| formula | space group | theory | average interband dielectric loss factor ε″ over the 800–2500 nm band |
|---|---|---|---|
| Pt8Zn2Al | C2/m, No. 12 | r2SCAN | 55 |
| YbGaAl | P6_3/mmc, No. 194 | r2SCAN | 42 |
| RuRh3Pt4 | C2/m, No. 12 | r2SCAN | 86 |
| Y6P5 | C2/m, No. 12 | r2SCAN | 9.7 |
| PaFeSi | Cmcm, No. 63 | r2SCAN | 42 |
| Y3Rh2Sn | P4/mmm, No. 123 | r2SCAN | 31 |
| NbS4I | C2/c, No. 15 | r2SCAN+rVV10 | 1.7 |
| Ti2Ir3Al | Cmmm, No. 65 | r2SCAN | 24 |
| URuAl | P-62m, No. 189 | r2SCAN | 49 |
| NdScSi | I4/mmm, No. 139 | r2SCAN | 18 |
| NbAl2 | Cmmm, No. 65 | r2SCAN | 27 |
| Pd8Cu2Sb | C2/m | r2SCAN | 49 |
| ScTi2AlC | P4/mmm | r2SCAN | 9.7 |
| Mg8RhBi2 | C2/m, No. 12 | r2SCAN | 26 |
| Y3IrB7 | Cmcm, No. 63 | r2SCAN | 22 |
| BaNi2Ga3 | Cmcm, No. 63 | r2SCAN | 37 |
| CaRhPt2B | P4/mmm, No. 123 | r2SCAN | 31 |
| Hf2MoRu5B2 | P4/mbm, No. 127 | r2SCAN | 19 |
| Zr2TaMo | P4mm, No. 99 | r2SCAN | 47 |
| TaNbPd6 | Pmm2, No. 25 | r2SCAN | 25 |
| Y2IrB6 | Pbam | r2SCAN | 19 |
| Mg6Ga5N | R-3c, No. 167 | r2SCAN | 30 |
| YTaRu2 | P4/mmm | r2SCAN | 31 |
| Li2Ca7TlN2 | Cmmm, No. 65 | r2SCAN | 14 |
| ScRh2Si | Cmcm, No. 63 | r2SCAN | 23 |
| Zr4SnSi | P4/mcc, No. 124 | r2SCAN | 33 |
| Y2Ir2Cu | Immm, No. 71 | r2SCAN | 32 |
| Ti2Co2Ga | Immm, No. 71 | r2SCAN | 33 |
| Sr2Pd2Sb | C2/c, No. 15 | r2SCAN+rVV10 | 21 |
| Ta3C2 | R-3m | r2SCAN | 30 |
| Sc7Ir2Se2 | Imm2, No. 44 | r2SCAN | 32 |
| NiSeS | P3m1 | r2SCAN+rVV10 | 31 |